Q: What does MACE-MPA-0 (machine-learned potential) give for Ti3Fe3As2P (space group P-6)?
A: The G_VRH is 76.71 GPa, the Young's modulus E in the Hill approximation is 202.0 GPa, the highest zone-center phonon frequency of the computed cell is 356.0 cm^-1, the ΔE_mix vs. P-62m TiFeP and P-62m TiFeAs is 8.353 meV/atom, the Poisson's ratio (Hill) is 0.316 and the polycrystalline longitudinal sound velocity is 6.413 km s⁻¹.

Task: estimate the PET-OMAD-S (machine-learned potential) result for Ta2Nb7 (space group C2/m).
Answer: G_VRH 21.90 GPa, Young's modulus E in the Hill approximation 62.71 GPa, Poisson's ratio (Hill) 0.432, polycrystalline longitudinal sound velocity 4.144 km s⁻¹, S-wave velocity of the polycrystalline material 1.436 km s⁻¹ and Debye temperature from elastic constants 186.9 K

Q: What does MACE-MPA-0 (machine-learned potential) give for Hf4GaGeC2 (space group P-6m2)?
A: The G_VRH is 87.05 GPa, the Young's modulus E in the Hill approximation is 218.1 GPa, the elastic constant C11 is 267.1 GPa, the elastic constant C12 is 102.9 GPa, the elastic constant C13 is 92.95 GPa and the elastic constant C33 is 218.2 GPa.

Q: What does DFT-r2SCAN give for Mg2Hg2Se3S (space group Pm)?
A: The G_VRH is 15.96 GPa, the Young's modulus E in the Hill approximation is 43.42 GPa, the ΔE_mix vs. Pmn21 MgHgSe2 and Pmn21 MgHgS2 is 14.60 meV/atom, the Poisson's ratio (Hill) is 0.360, the polycrystalline longitudinal sound velocity is 3.627 km s⁻¹ and the S-wave velocity of the polycrystalline material is 1.698 km s⁻¹.